Crystal & Symmetry & Functional & Shortest bond length from Si to its first coordination sphere [Å] & Maximum first-shell bond length around silicon [Å] \\
\hline
Ag2HgSiS3Te & Cm & hybrid DFT (HSE06) & 2.130 & 2.133 \\